Crystal  Space group  Case  Functional  Remark  Ionization potential [eV]
KCNSe  Pbcm  (010) facet, 6.7 Å film  DFT-PBEsol  -  5.73
PdNiF$_6$  R$\bar{3}$  (11$\bar{2}$0) facet, 12.3 Å film  r2SCAN+rVV10  -  8.54
AgInHfS$_3$  Cmcm  (010) facet, 15.0 Å film  DFT-PBEsol  -  4.96
boron monoselenide (BSe)  -  ultrathin sheet  r2SCAN-L  -  5.70
Ra$_2$ZrO$_4$  I4/mmm  (100) facet, 10.5 Å film  HISS  -  4.73
Ca$_3$Ga$_2$O$_6$  I4/mmm  (101) facet, 11.1 Å film  DFT-PBEsol  -  5.21
SrCa4O5  C2/m  (010) surface, 5.1 Å film  HLE16  -  3.91
K$_2$LiGaAs$_2$  Cmce  (110) facet, 14.4 Å film  DFT-PBEsol  -  3.44
tellurium dioxide (TeO$_2$)  Fdd2  (010) facet, 7.9 Å film  DFT-PBEsol  -  6.18
Al$_2$PAs  Pca2$_1$  (100) facet, 10.2 Å film  DFT-PBEsol  -  5.56
LiVSi$_2$O$_6$  C2/c  (001) facet, 9.9 Å film  HISS  doubtful: this k-mesh is coarse for a metal  7.75
CaP$_4$  P2$_1$/c  (010) facet, 7.7 Å film  HISS  -  4.92